Computed values

At the HSE06 level, Dy_{Lu} in scheelite-type LuVO₄ (substitution level 1/4) shows a total spin moment per cell of 5 μ_B and a largest local magnetic moment (spin contribution) of 4.915 μ_B. At the r2SCAN+D3(BJ)-ATM level, Mo_{Ti} in MgAgAs-type TiPtGe (substitution level 1/8) shows a total spin moment per cell of 2 μ_B and a largest local magnetic moment (spin contribution) of 1.363 μ_B. At the WC level, Ga_{Si} in modified spinel Mg₂SiO₄ (substitution level 1/4) shows a total spin moment per cell of 1 μ_B and a largest local magnetic moment (spin contribution) of 0.561 μ_B. At the r²SCAN level, Va_{Al}× (site 2 of 5) in GaAl₅P₂As₄ in No. 156 (calculated in a cell of 48 atoms) (remark: doubtful: the moment doesn't fit the electron count, so bands are partly filled on this k-mesh) shows a total spin moment per cell of 1.222 μ_B and a largest local magnetic moment (spin contribution) of 0.317 μ_B. According to GGA-PBEsol, S_{Cl} in H₄MnO₂Cl₂ in No. 12 (substitution level 1/8) (remark: not the ground state; doubtful: the cell isn't fully relaxed) has a total spin moment per cell of 19 μ_B and a largest local magnetic moment (spin contribution) of 4.446 μ_B. At the r2SCAN+rVV10 level, Va_{Cr}× in Zn₂Cr₃GaSe₈ in No. 166 (calculated in a cell of 28 atoms) (remark: not the ground state; doubtful: the moment doesn't fit the electron count, so bands are partly filled on this k-mesh) shows a total spin moment per cell of 12.31 μ_B and a largest local magnetic moment (spin contribution) of 3.016 μ_B. At the rVV10 level, Ir_{Nb} in monoclinic AlNbO₄ (doped with 16.7% iridium) shows a total spin moment per cell of 2.004 μ_B and a largest local magnetic moment (spin contribution) of 1.027 μ_B. According to r2SCAN+rVV10, Oᵢ× in KMnF₄ in No. 14 (calculated in a cell of 24 atoms) has a total spin moment per cell of 16 μ_B and a largest local magnetic moment (spin contribution) of 3.417 μ_B. At the r2SCAN+rVV10 level, Sr_{Ba} in BaPdNiO₄ in No. 74 (substitution level 1/4) shows a total spin moment per cell of 8 μ_B and a largest local magnetic moment (spin contribution) of 1.635 μ_B. According to TASK, N_{O} (site 2 of 3) in ZrMoO₅ in No. 15 (doped with 10% nitrogen) has a total spin moment per cell of 0.999 μ_B and a largest local magnetic moment (spin contribution) of 0.408 μ_B. At the r2SCAN+rVV10 level, Rb_{Ba} (12-fold site) in Ba₃SrTa₂O₉ in No. 164 (doped with 11.1% rubidium) shows a total spin moment per cell of 1 μ_B and a largest local magnetic moment (spin contribution) of 0.116 μ_B. At the r²SCAN level, Te substituting for Cl in CsO3Cl in R3m (1 in 7) shows a total spin moment per cell of 1 μ_B and a largest local magnetic moment (spin contribution) of 0.204 μ_B. At the r2SCAN+rVV10 level, Cr substituting for Sn in kesterite Cu2ZnSnSe4 in I-4 (20% Cr) shows a total spin moment per cell of 2.003 μ_B and a largest local magnetic moment (spin contribution) of 2.892 μ_B. At the r2SCAN+D3(BJ) level, Cu_{Cd} in CdIn₂O₄ in No. 141 (substitution level 1/4) shows a total spin moment per cell of 1 μ_B and a largest local magnetic moment (spin contribution) of 0.705 μ_B. According to r²SCAN, Mn substituting for Ga in zinc-blende GaSb in F-43m (1 in 16) (remark: doubtful) has a total spin moment per cell of 4 μ_B. According to GGA-PBEsol, Br_{S} in CsLiFeS₂ in No. 67 (substitution level 1/12) has a total spin moment per cell of 23 μ_B and a largest local magnetic moment (spin contribution) of 3.144 μ_B. At the GGA-PBEsol level, Li_{Na} in ordered K₀.₅Na₀.₅RuO₃ in No. 15 (doped with 16.7% lithium) (remark: not the ground state) shows a total spin moment per cell of 12 μ_B and a largest local magnetic moment (spin contribution) of 0.453 μ_B. At the AM05 level, Mg_{Pb} in beta-PbO₂ (substitution level 1/8) (remark: doubtful: a missing or small moment may come from starting with too little spin, or none) shows a total spin moment per cell of 0.000 μ_B and a largest local magnetic moment (spin contribution) of 0.007 μ_B. According to WC, Ge_{Ga} (next to 4 P) in Ga₃Al₄P₆As in No. 160 (substitution level 1/9) (remark: doubtful) has a total spin moment per cell of 0.001 μ_B and a largest local magnetic moment (spin contribution) of 0.000 μ_B. At the DD-RSH-CAM level, a neutral P-on-Zn antisite in Fr4ZnP2 in R-3m (28-atom cell) shows a total spin moment per cell of 3 μ_B and a largest local magnetic moment (spin contribution) of 0.399 μ_B. At the LDA level, Bi_{S} in CuAu-type CuInS₂ (substitution level 1/16) (remark: doubtful: the moment doesn't fit the electron count, so bands are partly filled on this k-mesh) shows a total spin moment per cell of 0.777 μ_B and a largest local magnetic moment (spin contribution) of 0.156 μ_B. According to r2SCAN+D3(BJ), Bi_{Se}× (next to 6 Sb) in BiSb₅Se₃Te₆ in No. 156 (calculated in a cell of 45 atoms) (remark: doubtful: the moment doesn't fit the electron count, so bands are partly filled on this k-mesh) has a total spin moment per cell of 0.777 μ_B and a largest local magnetic moment (spin contribution) of 0.101 μ_B. At the GGA-PBEsol level, Bi substituting for Si in thortveitite (Sc2Si2O7) in C2/m (1 in 8) shows a total spin moment per cell of 1 μ_B and a largest local magnetic moment (spin contribution) of 0.309 μ_B. According to r²SCAN, Se_{F} (site 1 of 3) in Na₃ScF₆ in No. 14 (substitution level 1/24) has a total spin moment per cell of 1 μ_B and a largest local magnetic moment (spin contribution) of 0.632 μ_B.